Computed values

At the WC level, Mg2CdZnTe4 (P-4m2) (at 3 GPa) shows a theoretical direct band gap of 1.572 eV.